Compound  Space group  Method  Ratio of bulk to shear moduli (K/G)  Longitudinal speed of sound [km s⁻¹]  Shear wave velocity [km s⁻¹]  Average sound velocity [km s⁻¹]  Debye characteristic temperature [K]  κ_min [W/mK]
AgSnAsS₄  Imma, no. 74  r²SCAN  3.17  4.61  2.17  2.44  259  0.63